Simulation summary

TaO2I in Cmcm / r2SCAN meta-GGA / volume 19.7 Å³/atom
PrB₆ in Pm3̄m / r2SCAN meta-GGA / K_0 181 GPa
Hg3Zn3Se4S2 in P-4m2, (001) surface / r2SCAN+rVV10 / ionization potential (IP) 5.36 eV
Na₂₃Nb₈O₃₂ in Cm / r2SCAN meta-GGA / E_form -2.41 eV per atom
CaMgAl2Te2S3 in P3m1 / HSE06 hybrid DFT / calculated E_g^dir 3.75 eV
Sc₂Fe₂RuAl(011) in Cmcm / r2SCAN meta-GGA / γ_surf 1.90 J/m²
CaZr₃₅ in P6̄m2 / r2SCAN meta-GGA / volume 23.7 Å³/atom
ordered TlIn₀.₇₅Al₀.₂₅S₂ in P4/nbm / HSE06 with spin-orbit coupling where it matters, averaged at 300 K, over all directions / average hole effective mass (HSE06) 0.59 m_0